Simulation summary

Calculations on ZnSrC$_{2}$O$_{6}$ in R-3, no. 148 (under biaxial strain of +1.5% in the (10-10) plane, other dimensions fixed) with DFT (r2SCAN) yield an energy relative to the unstrained cell of 3.233 meV/atom and a mean in-plane stress, positive in tension of 2.871 GPa.
Calculations on Al$_{5}$Ga$_{2}$As$_{2}$Sb$_{5}$ in R3m, no. 160 (uniaxial [0001] strain of -1.2%) with Hartree-Fock yield an energy relative to the unstrained cell of 1.709 meV/atom and a uniaxial stress, positive in tension of -1.614 GPa.
Calculations on Li2H6PtO6 in P-3 (-1.5% biaxial strain in the (0001) plane) with MACE-MPA-0+D3(BJ) (machine-learned potential) yield an energy relative to the unstrained cell of 1.216 meV/atom and a mean in-plane stress, positive in tension of -1.812 GPa.
Calculations on Pb$_{5}$S$_{2}$Se$_{2}$Te in R3m, no. 160 (uniaxial [0001] strain of -2%) with r2SCAN+rVV10 yield an energy relative to the unstrained cell of 1.695 meV/atom and a uniaxial stress, positive in tension of -0.921 GPa.
Calculations on Ti2Ni in I4/mmm (+1.2% biaxial strain in the (001) plane) with PET-OMAD-S (machine-learned potential) yield an energy relative to the unstrained cell of 2.018 meV/atom and a mean in-plane stress, positive in tension of 2.001 GPa.
Calculations on AgCuAl2Te4 in #82 (+3% isotropic strain within the (100) plane) with DFT-PBEsol yield an energy relative to the unstrained cell of 9.272 meV/atom and a mean in-plane stress, positive in tension of 1.710 GPa.
With PET-OMat-S (machine-learned potential), we obtain for GeSi$_{6}$C in R3m, no. 160 (uniaxial [1-100] strain of +1.6%) an energy relative to the unstrained cell of 1.975 meV/atom and a uniaxial stress, positive in tension of 2.205 GPa.
Calculations on CdI2-type hafnium disulfide (uniaxial [1-100] strain of +3.6%) with rev-vdW-DF2 yield an energy relative to the unstrained cell of 11.40 meV/atom and a uniaxial stress, positive in tension of 4.676 GPa.